First-principles data

* ordered In0.75Al0.25As (P-43m), Nb_Al center, alloy with ordered site occupancies: HSE06 hybrid DFT nearest-neighbor Nb-As distance (charge state +2) 2.48 angstrom, magnitude of the Nb displacement from its lattice site for defect charge +2 0.01 angstrom